Formula, Symmetry, experiment, Functional, Bulk modulus [GPa]
Ge1 Pt1 Zr1, P6_3mc, -, r²SCAN, 152
Nb1 O6 Ti2, I4_1/amd, -, r²SCAN, 176
Co2 Pt1, Cmcm, -, r²SCAN, 231
Cr3 O14 P4, P-1, -, r²SCAN+U, 90
Fe1 In1 Li1 O6 W1, P1, -, r²SCAN+U, 147
Co1 Fe6 V2, I4/mmm, -, r²SCAN, 166
InNb6N3, P63/mmc, -, r²SCAN, 207
La6 O12 Rh1, R-3, -, r²SCAN, 127
Ga1 Pd2, Pnma, -, r²SCAN, 165
Ba2Pb, Fm-3m, -, r²SCAN, 20
ordered GeTe0.75Se0.25, R3m, -, r²SCAN+rVV10, 38
As3 Cu2 O12 Zn3, C2/c, -, r²SCAN+U, 128
Au1 Ba2 P1, P2_1/m, -, r²SCAN+rVV10, 39
O24 Ta5 V7, Pm, -, r²SCAN+U, 223
In6 O12 Pb1 Tl1, R-3, -, r²SCAN, 152
Cd1 O2 Sr1, Pnma, -, r²SCAN, 105
B5 Be1 Sc3, P-62m, -, r²SCAN, 171
Bi1 Hf2 Ir2 Pt1 Sc1 Sn1 Te1, Cm, -, r²SCAN, 141
C8 Ga1 Ti7, Fm-3m, -, r²SCAN, 251
C4 Hf3 Sc1, R-3m, -, r²SCAN, 218
Be1 Na1 P1, P4/nmm, -, r²SCAN+rVV10, 57
MnF2 (manganese(II) fluoride), Pnma, "MnF2 (rutile, P42/mnm): bulk modulus = 88.3 GPa (single crystal, 293 K, from measured elastic constants, ultrasonic light diffraction)", r²SCAN+U, 109
LaOTe2, Cmcm, -, r²SCAN+rVV10, 50
ordered BeSe0.8S0.2, I-4m2, -, r²SCAN+rVV10, 85